Task: estimate the harmonic transition-state theory on RPBE//rev-vdW-DF2 result for NH3(a) + Br(a) → NH2(a) + HBr(a) on Al3Ta(110) (Al-terminated) (remark: a lower minimum lies just before the saddle).
Answer: log10 of the forward rate constant in site⁻¹ s⁻¹ at 200 °C and unit coverages -2.3, log10 of the forward rate constant in site⁻¹ s⁻¹ at 300 °C and unit coverages 0.2 and log10 of the forward rate constant in site⁻¹ s⁻¹ at 400 °C and unit coverages 1.9